Simulation summary

compound, symmetry, system, functional, remark, result
Ga5FeU, P4/mmm, "neutral missing gallium atom (VGa) (12-fold site), 28-atom supercell", PBEsol, -, average nearest-neighbor outward relaxation at the defect site -0.026 Å; max. displacement of host atoms 0.047 Å
Zn5Sc4Sr, P4/mmm, -, PBEsol, -, heat of formation -0.3 eV/atom
NbGe2, P6422, "(0001) surface, 11.3 Å film", r2SCAN+SOC, doubtful: it includes the strain energy of another functional's geometry, surface formation energy 1.9 J m-2
Bi5SbS3Te6, -, two-dimensional crystal, r2SCAN, doubtful, conduction band minimum below the vacuum level 4.4 eV